reactant complex of the gas-phase reaction Si(CH3)3(N(CH3)2) + Si(OH)(NH2)3 → Si(CH3)3(OSi(NH2)3) + HN(CH3)2, singlet; second reactant: a molecular model of a silanol on nitride; surface modeled: silicon nitride | r2SCAN-D4//ωB97X-D3(BJ) (remark: not checked against measurements) | relative enthalpy ΔH at 298 K (isolated reactants taken as zero): -39.6 kJ mol⁻¹
the product complex of the gas-phase oxygen transfer Ir(EtCp) + N2O → IrO(EtCp) + N2, triplet | PBE0-D3(BJ)//ωB97X-D3(BJ) (remark: not checked against measurements; strong spin-orbit coupling is left out) | relative enthalpy ΔH at 298 K (isolated reactants taken as zero): -347.0 kJ mol⁻¹
an intermediate of the gas-phase ligand exchange Rh(cod)Cp + AlCl3 → Rh(cod)Cl + AlCpCl2, singlet, with both the old and the new bonds; cod: 1,5-cyclooctadiene | ωB97M-V//ωB97X-D3(BJ) (remark: not checked against measurements) | relative enthalpy ΔH at 298 K (isolated reactants taken as zero): -46.0 kJ mol⁻¹
gas-phase GaF3 + Al(CH3)3 ligand-exchange product complex before dissociation into Ga(CH3)F2 and Al(CH3)2F, singlet state | r2SCAN-D4//ωB97X-D3(BJ) (remark: not checked against measurements) | relative enthalpy ΔH at 298 K (isolated reactants taken as zero): -326.8 kJ mol⁻¹